platinum dialuminide [Fm-3m, no. 225], CaF2-type, [111] compression, all other stresses relaxed to zero | RPBE (remark: past the first instability in r2SCAN) | true compressive stress (at 8% compressive strain): 10.2 GPa | true compressive stress (at 10% compressive strain): 12.9 GPa | true compressive stress (at 12% compressive strain): 15.5 GPa | true compressive stress (at 14% compressive strain): 17.8 GPa | true compressive stress (at 16% compressive strain): 19.9 GPa | true compressive stress (at 18% compressive strain): 21.6 GPa
aluminium arsenide [F-43m, no. 216], compressed along the [100] axis, cell otherwise free to relax | r²SCAN | true compressive stress (at 24% compressive strain): 9.93 GPa | true compressive stress (at 26% compressive strain): 10.1 GPa | true compressive stress (at 28% compressive strain): 10.2 GPa | true compressive stress (at 30% compressive strain): 10.3 GPa